Calculated properties

r²SCAN+rVV10 run on α-cristobalite SiO2(101) with 4.9 single silanols per nm², gain peak (mostly the antisymmetric C-H stretch of CH3 bonded to Al) in the infrared difference spectrum (after less before, reacting groups only, field normal to the surface, 20 cm-1 line width) of the step O-SiMe3* + AlMe2(OiPr) → O-AlMe(OiPr)* + SiMe4 (earlier: SiMe3(NMe2) binds at O-H and loses NMe2 as HNMe2), 1.6 nm² cell (remark: such values missed their lab check in r2SCAN+rVV10; the product may have lower forms) finished: harmonic normal-mode frequency = 3075 cm⁻¹
r²SCAN+rVV10 run on amorphous InGaZnO4 with 6.9 OH per nm², band of the O-H stretch of hydrogen-bonded OH bonded to Ga and In (one mode per cell) at the reacting site after the step O-H* + TiCl4 → O-TiCl3* + HCl, 1.2 nm² cell (remark: such values missed their lab check in r2SCAN+rVV10; one small patch, and a learned potential made the glass; the product may have lower forms) finished: harmonic normal-mode frequency = 3585 cm⁻¹, harmonic frequency with H replaced by D = 2610 cm⁻¹